Computed values

| Formula | Space group | System | Functional | Result |
|---|---|---|---|---|
| Y2CoNi4Si3 | P-4m2 | pressurized to 6 GPa | DFT (LDA) | density of states within about 0.2 eV of the Fermi level 0.860 states/eV per atom; spin polarisation near the Fermi level -19.90 %; largest spin moment on one atom 1.176 μB |
| Sc2Cu2Ga | P4/mbm | +2.4% strain along the [110] axis, no transverse cell relaxation | PET-OMat-S (machine-learned potential) | energy relative to the unstrained cell 4.047 meV/atom; uniaxial stress, positive in tension 3.104 GPa |
| Ba2CuAgSb2 | P-6m2 | -1% uniaxial strain along [11-20] | MS2 | theoretical band gap 0.00 eV |
| V4C2SnPb | P-6m2 | - | MACE-MPA-0 (machine-learned potential) | elastic constant C44 28.60 GPa; Poisson's ratio (Hill average) 0.318; longitudinal speed of sound in a polycrystal 4.826 km/s; transverse speed of sound in a polycrystal 2.492 km/s; elastic Debye temperature 344.2 K |
| SrMoSe4 | I41/amd | - | DFT-r2SCAN | volume 33.2 Å³ per atom |
| LuPt2Al2 | P4/nmm | under uniaxial strain of +2% in the [110] direction | SG4 | volume 17.7 Å³ per atom |
| Ti6ZnSn | P4/mmm | -0.75% biaxial strain in the (001) plane | DFT-r2SCAN | volume 16.8 Å³ per atom |
| LaYTa2O8 | I-4 | - | DFT-r2SCAN | theoretical smallest direct gap 5.095 eV |